First-principles data

Formula; Space group; System; Theory; Remark; Result; measured
AgCl; P63mc; (10-10) surface, 14.6 Å film; PBEsol; -; electron affinity 4.96 eV; AgCl (Fm-3m): electron affinity 3 eV
rocksalt PbS; -; Pb-site Sn (Sn_Pb), 1 in 16; PBE; doubtful; substitution energy 0.32 eV; -